First-principles data

ZrCr₂MoN₄ (P3m1, trigonal), ordered, space group P3m1, 12% unlike pairs | MACE-MPA-0 (machine-learned potential) (remark: not the ground state) | V/N: 9.9 Å³ per atom